Simulation summary

glassy Ge19Te72S9; r2SCAN+rVV10 (remark: a learned potential made the glass; this method failed its lab check; its conductivities tend to be low); harmonic (Allen-Feldman) thermal conductivity at 100 K 0.117 W m⁻¹ K⁻¹; harmonic (Allen-Feldman) thermal conductivity at 150 K 0.121 W m⁻¹ K⁻¹; harmonic (Allen-Feldman) thermal conductivity at 200 K 0.122 W m⁻¹ K⁻¹; harmonic (Allen-Feldman) thermal conductivity at 250 K 0.123 W m⁻¹ K⁻¹; harmonic (Allen-Feldman) thermal conductivity at 400 K 0.124 W m⁻¹ K⁻¹; harmonic (Allen-Feldman) thermal conductivity at 500 K 0.124 W m⁻¹ K⁻¹